First-principles data

According to HSE, Rb2KNa3F6 (C2, monoclinic) has a mean atomic volume of 17.8 Å³/atom.
According to GGA-PBEsol, ordered BaSe0.5S2.5 (C2, monoclinic) has a mean atomic volume of 27.6 Å³/atom.